Task: estimate the PBEsol on HSE06 geometries result for a Zr–Sc defect pair (Zr_Hf–Sc_Hf) in monoclinic HfO2 (charge 0, spin 1/2, about C1 symmetry, nucleus: O with 3 Hf at 2.03 to 2.16 Å, 2.76 Å from the atom with the most spin).
Answer: a_iso(¹⁷O) -4.89 MHz, anisotropic ¹⁷O hyperfine coupling constant b (A∥ = a + 2b) -11.9 MHz, e²qQ/h for ¹⁷O -1.24 MHz and integrated spin magnetization in the atom's Voronoi volume 0.076 electrons

Q: What does HSE give for a substitutional Ga impurity at the Zr site in baddeleyite (ZrO2) (M_tot = 2 μ_B at q = +1, M_tot = 1 μ_B at q = 0, metastable state at q = +1) (remark: the same atoms are lower as another defect; the host itself traps this carrier about as well)?
A: The (0/+1) charge transition level above the VBM is 0.41 eV and the (0/+1) charge transition level below the CBM is 4.88 eV.